compound, space group, system, functional, remark, energy of substitution [eV]
TiMnCoSn, "F4̄3m, no. 216", "Fe-for-Mn substitution, 1 in 8", GGA-PBEsol, -, -0.20
MgNi₂In, "P4/mmm, no. 123", "Cu-for-Mg substitution, 1 in 8", HSE, -, 0.80
2H-CuAlO2, P63/mmc, "P substituting for Al, 1 in 8", vdW-DF3-opt2, doubtful: it includes the strain energy of another functional's geometry, 6.89
Pd5AgSi, P4/mmm, "Pb substituting for Ag, 1 in 4", r2SCAN+SOC, doubtful: it includes the strain energy of another functional's geometry, -0.96
A15 Mo₃Sn, "Pm3̄n, no. 223", "W-for-Sn substitution, 1 in 8", r²SCAN, -, 0.57
Ta4Al5, I4/mmm, "Pb substituting for Al (next to 8 Al and 4 Ta), 1 in 15", r2SCAN+rVV10, -, 2.30
WC-type NbN, P-6m2, "Li substituting for Nb, 1 in 18", MACE-MPA-0 (machine-learned potential), -, 1.21
HfSn₃Se₈, "P1̄, no. 2", "P-for-Se substitution (site 1 of 4), 1 in 16", MS0, doubtful: it includes the strain energy of another functional's geometry, 2.17
Cr₃Ge, "Pm3̄n, no. 223", "Fe-for-Ge substitution, 1 in 8", GGA-PBEsol, -, 1.00
chalcopyrite silver gallium selenide, -, "Hg-for-Ag substitution, 1 in 10", r2SCAN+SOC, doubtful: it includes the strain energy of another functional's geometry, 1.01
LiNi₂Si, "Fm3̄m, no. 225", "Sb-for-Si substitution, 1 in 8", AM05, doubtful: it includes the strain energy of another functional's geometry, 1.20
TiNb₃S₆, "P6₃22, no. 182", "N-for-S substitution, 1 in 24", GGA-PBEsol, -, 0.62
digallium pentatelluride, "I4/m, no. 87", "Sn-for-Te substitution (4-fold site), 1 in 20", HSE, -, -0.26
Ta2CuAl5, P4/mmm, "Zn substituting for Cu, 1 in 4", r2SCAN+rVV10, -, -0.72
Ta₈Ge₅, "R3̄m, no. 166", "Al-for-Ge substitution (12-fold site), 1 in 10", r²SCAN, -, -0.49
YPtCuGa₂, "P4/nmm, no. 129", "Zr-for-Y substitution, 1 in 6", r2SCAN+D3(BJ)-ATM+SOC, doubtful: it includes the strain energy of another functional's geometry, 1.15
Zr₆C₅, "C2/m, no. 12", "Ge-for-C substitution (site 1 of 3), 1 in 15", r²SCAN, -, 2.80
CaRhAl₅, "P4/mmm, no. 123", "La-for-Ca substitution, 1 in 4", PET-OMAD-S (machine-learned potential), -, -0.40
Ca₂Zn₄Ga₃Al, "C222, no. 21", "Pb-for-Ga substitution (5-fold site), 1 in 9", HSE, -, 0.46
Sn₃GeSSe₇, "P3m1, no. 156", "Te-for-Se substitution (site 7 of 7), 1 in 28", r2SCAN+D3(BJ), -, 0.70
CdZn₃S₃Te, "P3m1, no. 156", "Cu-for-Cd substitution (next to 1 S and 3 Te), 1 in 6", GGA-PBEsol, -, -0.35
barium nickelate, "P6₃mc, no. 186", "Cs-for-Ba substitution, 1 in 6", PET-MAD-S 1.6+D3(BJ) (machine-learned potential), doubtful, 4.70
Si₅C, "P2/m, no. 10", "Ga-for-Si substitution (site 3 of 5), 1 in 20", r²SCAN, -, 0.53
YFeAl₄, "Pmma, no. 51", "Ti-for-Y substitution, 1 in 4", SevenNet-l3i5 (machine-learned potential), -, 1.19
TaCo2Al, Fm-3m, "In substituting for Ta, 1 in 8", PET-OMat-S (machine-learned potential), -, 0.95
zinc-blende lithium chloride, -, "Zn-for-Li substitution, 1 in 27", r2SCAN+rVV10, -, 4.09
La₂CoGe₂, "C2/m, no. 12", "Y-for-La substitution (11-fold site), 1 in 12", optB88-vdW, doubtful: it includes the strain energy of another functional's geometry, 0.10
Pb5Sn3Te8, Cmmm, "Na substituting for Pb (site 3 of 3), 1 in 10", HSE, "doubtful: the cells may differ in a second way, such as a distortion that only some of them made, so their differences needn't come from the stated change", -0.65
Ag₂Al, "P2/m, no. 10", "Hg-for-Ag substitution (next to 10 Ag and 2 Al), 1 in 16", HSE, -, 0.28
Sn₂Ge₉Si, "Cm, no. 8", "Sb-for-Sn substitution (next to 4 Ge), 1 in 4", r2SCAN+rVV10, -, 0.65
diniobium carbide, "P3̄m1, no. 164", "Au-for-Nb substitution, 1 in 18", r²SCAN, -, 2.54
CaCu₈Zn₄, "C2/m, no. 12", "In-for-Zn substitution, 1 in 8", r2SCAN+SOC, doubtful: it includes the strain energy of another functional's geometry, 0.58